| Formula | Case | Theory | Remark | Result |
|---|---|---|---|---|
| Si(111), with one OH on each top Si atom | band of the bend of OH bonded to Si (mixed with the motion of the slab's own bonds; Si-O stretch of OH bonded to Si; 9 modes per cell), 1.2 nm² cell | r2SCAN+rVV10 | an idealized termination | harmonic wavenumber (intensity-weighted mean) 943 cm-1; harmonic wavenumber with D in place of H 697 cm-1 |
| SiO2(101) (α-cristobalite, 4.9 single silanols/nm²) | band of the Si-O stretch of OH bonded to Si (mixed with the bend of OH bonded to Si; motion of the slab's own bonds; 5 modes per cell) at the reacting site before the step O-H* + Si(nPr)Cl3 → O-Si(nPr)Cl2* + HCl, cell covering 1.6 square nanometres | rev-vdW-DF2 | such values missed their lab check in r2SCAN+rVV10 | harmonic wavenumber (intensity-weighted mean) 894 cm-1 |